1. ordered Ti2Sn0.5Ge0.5AsTe2 (I-42m): r2SCAN+rVV10 (remark: doubtful: it includes the strain energy of another functional's geometry) energy of mixing from Ti2GeAsTe2 and Ti2SnAsTe2 in the P-4m2 structure 24.84 meV/atom